DFT results

HSE06@PBE predicts that a sheet of Sb2Te3 has a calculated band gap Eg of 1.1 eV.
GGA-PBEsol gives a (11-20)-oriented surface of CHfOZr [No. 160] (9.7 Å thick film) an electron work function of 3.2 eV.